CuMgCl4 (No. 14) by r²SCAN+rVV10 -> average electron effective mass 24.00 m0
VPd9Zn2 (P4/mmm) by DFT-r2SCAN -> calculated E_g 0.00 eV
Co2Ni3Ir (No. 65) by DFT-r2SCAN -> log-log slope of magnetic moment versus volume 0.70, bulk modulus of elasticity 231 GPa
Bi3Cu2Sb3O14 (No. 166) by DFT-r2SCAN -> μ_0M 0.083 T, P(E_F) -100 %
K2ZnGe2O6 (No. 20) by r²SCAN shifted to the HSE06 gap -> index of refraction for a-polarized light (589 nm) 1.67, n (E ∥ b, λ = 589 nm) 1.69, real part of the refractive index for E ∥ c at 589 nm 1.67
NaAl(CO3)(OH)2 (Imma) by DFT-r2SCAN -> magnitude of C_Q(Al) 6.26 MHz, frequency of the uppermost Al NQR line 1.84 MHz, EFG tensor eigenvalue V_zz for H 3.41 ×10²¹ V/m², quadrupole asymmetry parameter for hydrogen 0.02, magnitude of C_Q(H) 0.235 MHz, frequency of the uppermost H NQR line 0.178 MHz
Au2PdGa (No. 123) by DFT-r2SCAN -> C_abs/V of a small sphere in water (400–700 nm) 16 μm²/μm³, C_abs/V of a small sphere in water (700–1350 nm) 5.8 μm²/μm³
Ba2IrAuGe (No. 129) by DFT-r2SCAN -> interband part of Im ε(ω) at a photon energy of 3 eV 7.8, interband part of Im ε(ω) at a photon energy of 5 eV 6.9
takedaite (tricalcium borate) by DFT-r2SCAN -> modulus of elasticity in shear 38.7 GPa, E 102 GPa, Poisson's ratio σ 0.32, volumetric mass density 3.12 g cm⁻³, bulk modulus of elasticity 85.2 GPa, universal anisotropy 1.6 [experiment: density 3.1 g/cm³]
CuMgGe2O6 (No. 15) by r²SCAN+U -> formation energy relative to the convex hull 19 meV/atom, volumetric mass density 4.97 g cm⁻³
CaAsP (No. 6) by DFT-r2SCAN -> C11 94.0 GPa, C12 37.9 GPa, C13 29.1 GPa, C22 137 GPa, C23 33.2 GPa, C33 82.9 GPa
TiTa6W2 (C2/m) by DFT-r2SCAN -> EFG tensor eigenvalue V_zz for Ti -1.88 ×10²¹ V/m², quadrupole asymmetry parameter for titanium 0.49, magnitude of C_Q(Ti) 11.3 MHz, frequency of the uppermost Ti NQR line 2.35 MHz, EFG tensor eigenvalue V_zz for W 5.22 ×10²¹ V/m², quadrupole asymmetry parameter for tungsten 0.88
Sr8Si11 (No. 44) by DFT-r2SCAN -> modulus of elasticity in shear 34.5 GPa, E 83.7 GPa, Poisson's ratio σ 0.21, volumetric mass density 3.42 g cm⁻³, bulk modulus of elasticity 48.9 GPa, universal anisotropy 0.11
YTe2 (Immm) by DFT-HSE06 -> bandgap calculated with spin–orbit coupling (SOC) 0.00 eV
NaCrBr4 (C2/m) by r²SCAN+U+rVV10 -> formation energy relative to the convex hull 54 meV/atom, volumetric mass density 4.07 g cm⁻³
RbLiTlCl3 (No. 11) by r²SCAN+rVV10 shifted to the HSE06 gap -> refractive index n at 21° from [100] (λ = 589 nm) 1.72, n (E ∥ b, λ = 589 nm) 1.74, refractive index (589 nm, 26° from c) 1.76